Q: What does r2SCAN give for AgBiO₂ (No. 12)?
A: The V/N is 18.5 Å³/atom.